DFT results

Compound  Functional  d(Cl–Si) at the transition state for the bond being cleaved [angstrom]  Absolute value of the transition-state imaginary frequency, frozen slab [cm^-1]  net Bader charge of the adsorbate at the transition state [e]  ZPE correction to E_a,fwd [eV]
surface reaction cyclo[CH(SiCl)CHCHCHCH](ads) → cyclo[CH(Si)CHCHCHCH](ads) + Cl(ads) on ScSi(010) with Sc/Si termination (cell with c < a < b)  rev-vdW-DF2  2.62  76  -1.16  -0.01